First-principles data

Compound; Symmetry; Case; Method; Remark; net spin moment [Bohr magnetons per atom]
FeNaFr2Cl6; Fm-3m, no. 225; (110) slab, d_slab = 14.6 Å; HSE06; -; 0.50
MnPd3Al4; P4/mmm; (110) surface, 6.3 Å film; HSE06; -; 0.46
HfIrCoIn; F-43m; -; PBEsol; -; 0.25
Pb2FeLiO6; -; (010)-oriented film, approximately 8 Å thick, indexed in the ordered unit cell, with Zr on the outermost Pb sites; PBEsol; -; 0.26
MnBi2FeO6; R-3; -; r²SCAN; -; 0.72
Ni5Pt; P4/mmm, no. 123; (110) slab, d_slab = 5.5 Å; r²SCAN+rVV10; -; 0.76
Al5CuPtCo; P4mm, no. 99; -; r²SCAN+rVV10; -; 0.10
CoMg2Br6; P-31m, no. 162; 2D form, 2-layer slab; vdW-DF2; -; 0.33
CoO; P63mc, no. 186; (11-20) slab, d_slab = 8.6 Å; BEEF-vdW; not the ground state; 1.01
USiSe; I4/mmm, no. 139; (100) slab, d_slab = 3.9 Å; r²SCAN; -; 0.66
Fe6MgCaO10; Amm2, no. 38; -; HLE17; -; 1.56
MnSi2; I4/mmm, no. 139; -; r²SCAN; -; 0.32
CsCuF3; P4/mbm; -; PBEsol+SOC; -; 0.04
GaCo6Ta; P4/mmm, no. 123; -; AM05; -; 0.67
MnSr3N3; P63/m, no. 176; (0001) slab, d_slab = 13.0 Å; HSE06; -; 0.17
AuMnO3; P21/m, no. 11; (100) slab, d_slab = 8.9 Å; r²SCAN; not the ground state; 0.80